Within r2SCANh, SrMg8Cd3S12 (P1) is found to have a theoretical smallest valence-to-conduction band separation at the same k-point of 3.74 eV, a theoretical band gap including spin-orbit coupling of 3.73 eV, a crystal density of 2.88 g cm⁻³ and an energy above the convex hull of competing phases of 64 meV atom⁻¹.

Within r2SCAN, the (100) surface of Pb3Fe2Te2O12 (Cc) (remark: may be polar) is found to have a surface energy σ of 0.78 J/m^2.

Measurements on UO3 (Pm-3m) find a density of 6.7 g/cm³ (δ, cubic). Within r2SCAN, cubic UO3 (#221) is found to have a crystal density of 6.69 g cm⁻³, an energy above the convex hull of competing phases of 19 meV atom⁻¹ and a cohesive energy of 6.72 eV atom⁻¹.

Ni2TiSi (P63/mmc) was studied in r2SCAN, where its average volume per atom equals 12.3 A^3/atom.

orthorhombic Zr4CN (#74) was studied in r2SCAN, where its modulus of elasticity in shear equals 54 GPa and its modulus of elasticity in tension equals 143 GPa.

Within r2SCAN, orthorhombic LuPtP (#62) is found to have a total magnetic moment per atom of 0.00 μB per atom.

orthorhombic Cs2Cd3Te4 (#72) was studied in PBEsol, where its modulus of elasticity in shear equals 9 GPa and its modulus of elasticity in tension equals 23 GPa.

Within r2SCAN, hexagonal Ti2IrAl3(21-30) surface (#194) is found to have a surface energy σ of 1.82 J/m^2.